CuBe2AlS4 in I-4 was studied in DFT (r2SCAN), where its calculated density equals 3.02 g cm⁻³, its signed distance to the hull of all other phases (positive above) equals 17 meV atom⁻¹ and its cohesive energy per atom equals 4.44 eV/atom.
Within r²SCAN+rVV10, Al4As2S3 in P1 is found to have a calculated density of 2.93 g cm⁻³, a signed distance to the hull of all other phases (positive above) of 43 meV atom⁻¹ and a cohesive energy per atom of 4.30 eV/atom.
Within r²SCAN+rVV10, Sb3Te2 in R-3m is found to have a net magnetic moment μ of 0.00 μ_B/atom.
Within r²SCAN+rVV10, the (100) surface of pyrite-type magnesium ditelluride is found to have an ionization potential of 5.29 eV.
In2TeSe2 in I41md was studied in r²SCAN+rVV10, where its mean atomic volume equals 33.9 Å³ per atom.
tetragonal rhenium dioxide was studied in DFT (r2SCAN), where its spectral width of the transparent region above the lowest plasmon frequency equals 0.43 eV, its hyperbolic window width ΔE equals 0.03 eV, its chroma √(a*² + b*²) equals 11, its CIE 1976 lightness (L*) equals 82, its CIELAB red–green component equals -3 and its CIE 1976 colour parameter b* equals 10.
NdY2Ta3O12 in C2/c was studied in DFT (r2SCAN) (remark: without LO-TO splitting), where its highest optical phonon frequency at Γ equals 833 cm-1.
ZnAlON in P3m1 (temperature: 300, grain: 20) was studied in Boltzmann equation in the hybrid HSE06, where its average lattice thermal conductivity at room temperature from the Boltzmann transport equation (HSE06) equals 59.73 W/m-K, its HSE06-BTE phonon thermal conductivity at room temperature, minimised over all directions equals 47.18 W/m-K, its highest-to-lowest directional ratio of lattice thermal conductivity κ_l at room temperature obtained by solving the BTE with HSE06 equals 1.40, its average phonon linewidth-to-frequency ratio at room temperature from the Boltzmann transport equation with HSE06 equals 0.54 %, its HSE06 BTE fraction of phonon thermal conductivity arising from intermode tunneling at room temperature equals 0.11 % and its average lattice thermal conductivity at room temperature for a grain size of 20 nm (HSE06) equals 13.1 W/m-K.
Within DFT (r2SCAN), Co2BeB2 in P4/mbm is found to have an E_f of -0.28 eV/atom.
LiMg6B2 in P3m1 was studied in DFT (PBEsol), where its E_f equals -0.01 eV/atom.
IrAsS in Pca21 was studied in hybrid DFT (HSE06), where its computed E_g^dir equals 3.07 eV and its computed band gap in the presence of spin-orbit coupling equals 2.19 eV.
CoPd2Cu in P-6m2 was studied in DFT (r2SCAN), where its E_f equals 0.03 eV/atom.